NbAl (P4/mmm)
functional: MACE-MPA-0 (machine-learned potential)
Voigt–Reuss–Hill shear modulus: 44.89 GPa
Hill-averaged Young's modulus: 124.9 GPa
C11: 329.2 GPa
C12: 110.3 GPa
C13: 151.0 GPa
C33: 242.8 GPa